Calculated properties

formula; system; method; remark; result
low-cristobalite SiO₂(101) (single-silanol coverage: 4.9 nm⁻²); band of the Si-O stretch of OH bonded to Ga and Si (one mode per cell) at the reacting site before the step Ga-O-H* + HfCl4 → Ga-O-HfCl3* + HCl (earlier: GaMe3 binds at O-H and loses Me as CH4, then H2O replaces the grafted group's Me with OH, releasing CH4 (twice)), 1.6 nm² cell; DFT (PBEsol); "not checked against measurements; another conformer than in r2SCAN+rVV10; rough, from few k-points"; infrared intensity (per cell, summed over both in-plane directions) 430 km/mol
clean Mo(110) surface; "band of the C-H stretch of CH3 bonded to C (the lower in wavenumber of 2 such; one mode per cell) at the reacting site after the step ZnEt2 → ZnEt* + Et*, 1.1 nm² cell"; r2SCAN+rVV10; "not checked against measurements; the product may have lower forms"; infrared intensity (per cell, field normal to the surface) 6.3 km/mol
β-phase Si₃N₄ (0001) surface with areal densities of 6.0 OH/nm² and 6.0 NH/nm²; "band of the bend of NH bonded to two Si (mixed with the antisymmetric Si-N stretch of NH bonded to two Si; one mode per cell) at the reacting site after the step O-H* + SiMe3(NMe2) → O-SiMe3* + HNMe2, 1.5 nm² cell"; DFT (PBEsol); "not checked against measurements; the product may have lower forms"; infrared intensity (per cell, field normal to the surface) 17 km/mol
clean, adatom-reconstructed silicon(111)-2×2 surface; band of the bend of SiH bonded to four Si (2 modes per cell) at the reacting site after the step Si2H6(g) → Si2H5* + H* (at an adatom and the nearest rest atom (bare Si and bare Si)), 1.5 nm² cell; r2SCAN+rVV10; "not checked against measurements; the product may have lower forms"; infrared intensity (per cell, field normal to the surface) 0.0 km/mol
Si₀.₅Ge₀.₅(001)(2×1) with chemisorbed H on all spectator sites; band of the antisymmetric deformation of GeH3 bonded to Si (4 modes per cell) at the reacting site after the step Ge2H6(g) → GeH3* + GeH3* (at the two atoms of one dimer (bare Si and bare Si)), 2.5 nm² cell; rev-vdW-DF2; "not checked against measurements; the product may have lower forms"; infrared intensity (per cell, field normal to the surface) 2.9 km/mol
bare α-Al2O3(0001); "band of the antisymmetric C-H stretch of CH3 bonded to N (mixed with the antisymmetric C-H stretch of CH3 bonded to Si; the higher in wavenumber of 2 such; 2 modes per cell) at the reacting site after the step SiMe2(NMe2)2 → SiMe2(NMe2)* + NMe2*, 1.4 nm² cell"; DFT (PBEsol); "not checked against measurements; other bonds also changed, which the equation doesn't show; the product may have lower forms; rough, from few k-points"; infrared intensity (per cell, summed over both in-plane directions) 29 km/mol
W(110) with 0.5 ML O in threefold hollows, (2×1); band of the symmetric N-C stretch of CH3 bonded to N (one mode per cell) at the reacting site after the step SiMe3(NMe2) → SiMe3* + NMe2*, 1.1 nm² cell; rev-vdW-DF2; "not checked against measurements; the product may have lower forms"; infrared intensity (per cell, field normal to the surface) 12 km/mol
amorphous InGaZnO₄ surface model (OH coverage = 6.9 nm⁻²); "band of the Al-O stretch of OH bonded to Al and Zn (mixed with the Al-O stretch of OH bonded to Al and In; one mode per cell) at the reacting site after the step O-AlCl2* + H2O → O-AlCl(OH)* + HCl (earlier: AlCl3 monomer binds at O-H and loses Cl as HCl), 1.2 nm² cell"; rev-vdW-DF2; "not checked against measurements; one small patch, and a learned potential made the glass; the product may have lower forms"; infrared intensity (per cell, field normal to the surface) 42 km/mol